First-principles data

With DFT (r2SCAN), we obtain for rhombohedral NbAgO<sub>3</sub> in #161 a hole effective mass m<sub>h</sub>* in the (001) plane of 2.4 m₀ and an effective hole mass along the crystallographic c axis of 5.5 m₀. With DFT (r2SCAN), we obtain for monoclinic HfLiF<sub>5</sub> in #15 a hole effective mass at 16° from the normal to the bc plane of 9.1 m₀, a hole effective mass along the b axis of 14 m₀ and an effective mass of holes at 16° to the c-axis of 29 m₀. With r2SCAN+rVV10, we obtain for monoclinic ErGdCl<sub>6</sub> in #5 a m<sub>h</sub>* (3° from c*) of 0.83 m₀, a hole effective mass m<sub>h</sub>* at 3° from [100] of 4.0 m₀ and a hole effective mass along the b axis of 4.1 m₀. With DFT (r2SCAN), we obtain for monoclinic ScAg<sub>2</sub>YSe<sub>4</sub> in #10 a hole effective mass along the b axis of 0.25 m₀, a m*<sub>h</sub> (13° off [101]) of 0.40 m₀ and a m*<sub>h</sub> (14° off [10−1]) of 0.94 m₀. Calculations on trigonal Pu<sub>2</sub>YRb<sub>3</sub>O<sub>9</sub> in #156 with DFT (r2SCAN) yield a hole effective mass m<sub>h</sub>* in the (001) plane of 15 m₀ and an effective hole mass along the crystallographic c axis of 7.2 m₀. Calculations on monoclinic CuCaCsCl<sub>4</sub> in #11 with r2SCAN+rVV10 yield a hole effective mass along the b axis of 1.7 m₀ and a hole effective mass m<sub>h</sub>* at 3° from [100] of 19 m₀. Calculations on orthorhombic LaNaP<sub>2</sub>O<sub>7</sub> in #62 with DFT (r2SCAN) yield a hole effective mass along the b axis of 1.3 m₀ and an effective hole mass along the crystallographic c axis of 19 m₀. With r2SCAN+U, we obtain for trigonal UGaTlBr<sub>6</sub> in #163 a hole effective mass m<sub>h</sub>* in the (001) plane of 0.95 m₀ and an effective hole mass along the crystallographic c axis of 1.4 m₀. Calculations on monoclinic Be<sub>2</sub>KH<sub>5</sub> in #5 with DFT (r2SCAN) yield an effective mass of holes at 14° to the c-axis of 0.77 m₀, a hole effective mass along the b axis of 1.4 m₀ and a hole effective mass at 14° from the normal to the bc plane of 1.6 m₀. With r2SCAN+rVV10, we obtain for triclinic C<sub>28</sub>H<sub>18</sub>N<sub>4</sub>O<sub>4</sub>S<sub>4</sub> in #2 a hole effective mass along the b axis of 5.9 m₀ and a hole effective mass at 3° from the normal to the bc plane of 7.0 m₀. Calculations on trigonal Ga<sub>2</sub>Mg<sub>2</sub>Te<sub>2</sub>S<sub>3</sub> in #164 with r2SCAN+rVV10 yield a hole effective mass m<sub>h</sub>* in the (001) plane of 0.47 m₀ and an effective hole mass along the crystallographic c axis of 7.2 m₀. With DFT (r2SCAN), we obtain for tetragonal WMgEu<sub>2</sub>O<sub>6</sub> in #87 a hole effective mass m<sub>h</sub>* in the (001) plane of 33 m₀ and an effective hole mass along the crystallographic c axis of 38 m₀. With r2SCAN+rVV10, we obtain for triclinic C<sub>28</sub>H<sub>34</sub>N<sub>4</sub> in #2 a m*<sub>h</sub> (24° off [101]) of 20 m₀ and a m*<sub>h</sub> (12° off [10−1]) of 28 m₀. Calculations on tetragonal TiAg<sub>2</sub>F<sub>6</sub> in #136 with DFT (r2SCAN) yield a hole effective mass m<sub>h</sub>* in the (001) plane of 20 m₀ and an effective hole mass along the crystallographic c axis of 5.9 m₀. With DFT (r2SCAN), we obtain for monoclinic PuMgLi<sub>2</sub>S<sub>4</sub> in #10 a hole effective mass m<sub>h</sub>* at 14° from [100] of 2.4 m₀, a m<sub>h</sub>* (14° from c*) of 4.7 m₀ and a hole effective mass along the b axis of 28 m₀. With r2SCAN+rVV10, we obtain for monoclinic AsP<sub>5</sub> in #8 a m<sub>h</sub>* (6° from c*) of 0.22 m₀, a hole effective mass m<sub>h</sub>* at 6° from [100] of 0.50 m₀ and a hole effective mass along the b axis of 1.6 m₀. With DFT (r2SCAN), we obtain for monoclinic SmPm<sub>2</sub>Rb<sub>3</sub>O<sub>6</sub> in #12 a hole effective mass m<sub>h</sub>* at 4° from [100] of 2.2 m₀, a hole effective mass along the b axis of 2.3 m₀ and a m<sub>h</sub>* (4° from c*) of 4.3 m₀. Calculations on La2Zr2O7 in C2/m with DFT (r2SCAN) yield an effective mass of holes at 39° to the c-axis of 1.1 m₀, a hole effective mass along the b axis of 3.1 m₀ and a hole effective mass at 39° from the normal to the bc plane of 8.7 m₀. Calculations on Ba3CeFe2O8 in P-3m1 with r2SCAN+U yield a hole effective mass m<sub>h</sub>* in the (001) plane of 11 m₀ and an effective hole mass along the crystallographic c axis of 5.5 m₀. Calculations on C14H17N3 in P-1 with r2SCAN+rVV10 yield a m*<sub>h</sub> (19° off [10−1]) of 9.5 m₀, a m*<sub>h</sub> (3° off [101]) of 12 m₀ and an effective mass of holes at 13° to the ac-plane normal of 28 m₀. With DFT (r2SCAN), we obtain for tetragonal AgSrSeF in #129 a hole effective mass m<sub>h</sub>* in the (001) plane of 0.64 m₀. Calculations on monoclinic C<sub>10</sub>H<sub>10</sub>Cl<sub>2</sub>N<sub>2</sub>O<sub>2</sub> in #4 with r2SCAN+rVV10 yield an effective mass of holes in the a direction of 1.4 m₀. Calculations on triclinic V<sub>4</sub>CoCuO<sub>12</sub> in #1 with r2SCAN+U yield a m*<sub>h</sub> (19° off [1−10]) of 9.8 m₀ and a m*<sub>h</sub> (13° off [110]) of 24 m₀. With DFT (r2SCAN), we obtain for NaBaUN3 in C2/c an effective mass of holes at 8° to the c-axis of 1.3 m₀, a hole effective mass along the b axis of 3.5 m₀ and a hole effective mass at 8° from the normal to the bc plane of 4.4 m₀. Calculations on orthorhombic PdBaCl<sub>5</sub> in #71 with r2SCAN+rVV10 yield an effective mass of holes in the a direction of 0.040 m₀, a hole effective mass along the b axis of 7.1 m₀ and an effective hole mass along the crystallographic c axis of 31 m₀. With r2SCAN+rVV10, we obtain for triclinic Te<sub>3</sub>Br in #2 a hole effective mass m<sub>h</sub>* at 11° from [100] of 0.19 m₀, an effective mass of holes at 19° to the ac-plane normal of 0.50 m₀ and a m<sub>h</sub>* (6° from c*) of 1.3 m₀. With DFT (r2SCAN), we obtain for orthorhombic Pu<sub>2</sub>CdCuO<sub>8</sub> in #65 an effective hole mass along the crystallographic c axis of 2.3 m₀, an effective mass of holes in the a direction of 16 m₀ and a hole effective mass along the b axis of 33 m₀. Calculations on K8Co3O8 in C2/m with r2SCAN+U yield an effective hole mass along the crystallographic c axis of 10 m₀. Calculations on monoclinic BaMo<sub>2</sub>P<sub>4</sub>O<sub>14</sub> in #15 with r2SCAN+U yield an effective hole mass along the crystallographic c axis of 2.9 m₀ and a hole effective mass along the b axis of 30 m₀. Calculations on rhombohedral Be<sub>2</sub>BiRbF<sub>8</sub> in #155 with DFT (r2SCAN) yield a hole effective mass m<sub>h</sub>* in the (001) plane of 16 m₀ and an effective hole mass along the crystallographic c axis of 6.4 m₀. With r2SCAN+rVV10, we obtain for monoclinic Zn<sub>2</sub>CuCsCl<sub>6</sub> in #15 an effective hole mass along the crystallographic c axis of 9.6 m₀. With DFT (r2SCAN), we obtain for triclinic K<sub>2</sub>Mg(H<sub>2</sub>P<sub>2</sub>O<sub>7</sub>)<sub>2</sub>·2H<sub>2</sub>O in #2 a hole effective mass m<sub>h</sub>* at 5° from [010] of 20 m₀, an effective mass of holes at 12° to the c-axis of 27 m₀ and a hole effective mass at 5° from the normal to the bc plane of 39 m₀.